Simulation summary

triclinic In$_{2}$Al$_{10}$P$_{4}$Bi$_{3}$As$_{5}$ in P1, #1 by HSE06 (remark: doubtful: it includes the strain energy of another functional's geometry) -> alloy formation enthalpy from the Cm parent compounds InAl$_{5}$P$_{2}$Bi$_{4}$ and InAl$_{5}$P$_{2}$As$_{4}$ 12.49 meV atom⁻¹